{"formula": "NpSm₃Rb₄S₈", "sg": "R3̄m", "xc": "r2SCAN+rVV10", "nearest neighbours (Sm–S) [Å]": 2.82, "nearest neighbours (Np–S) [Å]": 2.83, "nearest neighbours (Rb–S) [Å]": 3.32}
{"formula": "Ca2CoF6", "sg": "P21/c", "xc": "r2SCAN+U", "nearest neighbours (Co–F) [Å]": 1.99, "nearest neighbours (Ca–F) [Å]": 2.26}
{"formula": "ZnRh₄Ti₃", "sg": "R3̄m", "xc": "r2SCAN", "nearest neighbours (Ti–Rh) [Å]": 2.59, "nearest neighbours (Rh–Zn) [Å]": 2.68}
{"formula": "Pt₄YLa₃", "sg": "P1̄", "xc": "r2SCAN", "nearest neighbours (Pt–Pt) [Å]": 2.95, "nearest neighbours (Y–Pt) [Å]": 2.95, "nearest neighbours (La–Pt) [Å]": 3.00}
{"formula": "Li₂Cs₂B₂P₄O₁₅", "sg": "P1̄", "xc": "r2SCAN", "nearest neighbours (B–O) [Å]": 1.45, "nearest neighbours (P–O) [Å]": 1.49, "nearest neighbours (Li–O) [Å]": 1.87, "nearest neighbours (Cs–O) [Å]": 3.06}
{"formula": "Be₁₇Hf₂", "sg": "P6₃/mmc", "xc": "r2SCAN", "nearest neighbours (Be–Be) [Å]": 2.10, "nearest neighbours (Hf–Be) [Å]": 2.59}
{"formula": "IrCa₄Sb", "sg": "C2/c", "xc": "r2SCAN", "nearest neighbours (Ca–Ir) [Å]": 2.89, "nearest neighbours (Ca–Sb) [Å]": 3.26}
{"formula": "Zn₂Ca₃Si₄", "sg": "C2/m", "xc": "r2SCAN", "nearest neighbours (Zn–Si) [Å]": 2.36, "nearest neighbours (Ca–Si) [Å]": 3.15, "nearest neighbours (Ca–Zn) [Å]": 3.15}